At the r²SCAN+D4 level, Al2Ca2Se5 (Ima2) shows a lowest Γ-point phonon frequency excluding acoustic modes (imaginary reported as negative) of 20.59 cm-1.